V3CP (Cmcm, No. 63), +1% (001) biaxial strain / EV93 / D(E) averaged from about 0.2 eV below to about 0.2 eV above EF: 0.742 states/eV per atom